DFT results

Within HSE06, SiGe15 (P3m1) is found to have a calculated direct band gap of 0.654 eV.

Sr2NiGe2Si (Fddd) was studied in PBE, where its cell volume per atom equals 23.4 Å³ per atom.